DFT results

GGA-PBEsol gives a (10-10)-oriented surface of ZnRh2Ba in R-3m, no. 166 (film thickness 7.7 Å) a work function of 3.5 eV.
PET-MAD-S 1.6 (machine-learned potential) predicts that a neutral F vacancy (site 1 of 2) in Sr6N2OF3 in C2/m (36-atom cell, from the pure elements) has a formation energy of 6.1 eV.